{"formula": "Sr2Zr2Sb2OF2", "sg": "I4/mmm, #139", "case": "neutral interstitial F, 36-atom cell", "xc": "r2SCAN", "largest displacement magnitude among host-lattice atoms [Å]": 0.510}
{"formula": "YAgS2", "sg": "P212121", "case": "Br substituting for S (site 2 of 2), 1 in 16", "xc": "PBEsol", "substitution energy E_sub [eV]": 0.8}
{"formula": "Y2Cu3Zn4Al", "sg": "P-4m2", "case": "Si substituting for Al, 1 in 4", "xc": "PET-OMAD-S (machine-learned potential)", "substitution energy E_sub [eV]": -0.1}
{"formula": "Ti2Bi", "sg": "I4/mmm, #139", "case": "Sn replacing Bi, 1 in 10", "xc": "HSE06", "remark": "doubtful: it includes the strain energy of another functional's geometry", "substitution energy E_sub [eV]": -0.3}
{"formula": "Bi4Se2S", "sg": "R-3m", "case": "neutral B interstitial, 28-atom cell", "xc": "r²SCAN+D3(BJ)", "average DOS within approximately ±0.4 eV of the Fermi level [states/eV per atom]": 0.270}
{"formula": "CsAlTe2", "sg": "C2/c, #15", "xc": "PBEsol", "bulk modulus B [GPa]": 12}
{"formula": "Ag2Au6Al", "sg": "Immm, #71", "xc": "AM05", "remark": "doubtful: it includes the strain energy of another functional's geometry", "ΔH_f [eV/atom]": -0.1}
{"formula": "ordered Fr2Sb0.5As2.5", "sg": "Cm, #8", "xc": "PBEsol", "electron effective mass [m_e]": 0.39}
{"formula": "K2OsO2Cl4(101) surface", "sg": "I4/mmm, #139", "case": "10.8 Å film", "xc": "HSE06", "mean nearest-neighbour distance [Å]": 2.282, "film thickness t from the outermost nuclear positions [Å]": 8.596, "shortest nearest-neighbor distance [Å]": 1.720}
{"formula": "HfZrSe2Te2", "sg": "P-3m1, #164", "case": "neutral antisite Hf on the Zr sublattice, 48-atom cell", "xc": "HSE06+D3(BJ)", "average DOS within approximately ±0.4 eV of the Fermi level [states/eV per atom]": 0.084}
{"formula": "Zr2Cu2Ga3", "sg": "P21/m, #11", "case": "neutral H interstitial, 28-atom cell", "xc": "HSE06", "remark": "doubtful: the average over energy may be far from the value at the Fermi level itself, and can even change the other way", "average DOS within approximately ±0.4 eV of the Fermi level [states/eV per atom]": 0.213}
{"formula": "Al4N3P", "sg": "Cmc21", "case": "neutral N vacancy (site 2 of 2), 48-atom cell", "xc": "r2SCAN", "total spin moment m_s of the cell [Bohr magnetons]": 1, "maximum site-projected spin moment [Bohr magnetons]": 0.054}
{"formula": "RhCu4", "sg": "I4/m", "case": "neutral O interstitial, 30-atom cell, Rh-rich", "xc": "r2SCAN", "formation energy [eV]": 0.4}
{"formula": "Ti3PdNi2(101) surface", "sg": "P4/mmm, #123", "case": "10.8 Å film", "xc": "rMS-RPBEl", "WF [eV]": 4.0}
{"formula": "PtPd4Cu3", "sg": "Pmma, #51", "case": "neutral Pd vacancy (site 2 of 2), 32-atom cell", "xc": "r²SCAN+SOC", "average DOS within approximately ±0.4 eV of the Fermi level [states/eV per atom]": 0.870}
{"formula": "Cs2MgBr4", "sg": "I4/mmm", "xc": "PBEsol", "ΔH_f [eV/atom]": -1.8}